{"formula": "ScHf3Cd4", "sg": "I4/mmm", "xc": "r2SCAN meta-GGA", "remark": "the magnetic order is undecided", "magnetic moment [μB/atom]": 0.1}
{"formula": "Sc2ZrC2", "sg": "R-3m", "xc": "r2SCAN meta-GGA", "formation energy [eV/atom]": -0.7}
{"formula": "SrIn3Sn2", "sg": "Cmmm", "xc": "r2SCAN meta-GGA", "width of the hyperbolic range of photon energy [eV]": 0.00, "chroma C*": 2, "lightness L*": 90, "redness a*": 1, "yellowness b*": 2, "least plasma energy over polarisations [eV]": 4.51}
{"formula": "double perovskite Ba2InNbO6", "xc": "r2SCAN meta-GGA", "electron effective mass [m_e]": 2.43}
{"formula": "NaCo(CO3)2", "sg": "R-3", "xc": "r2SCAN meta-GGA", "volume [Å³/atom]": 10}
{"formula": "KVB2O6", "sg": "Cm", "xc": "r2SCAN meta-GGA", "volume [Å³/atom]": 13}
{"formula": "Cs2Zn2AsP", "sg": "P-6m2", "xc": "an independent-particle absorption spectrum (r²SCAN+rVV10, shifted to HSE06's gap)", "birefringence at 589 nm": 1.030, "refractive index at 589 nm": 3.26, "calculated height of the onset of absorption above the band gap [eV]": 0.39}
{"formula": "Ba2Nb3O7", "sg": "P4/mmm", "xc": "r2SCAN meta-GGA", "volume [Å³/atom]": 14}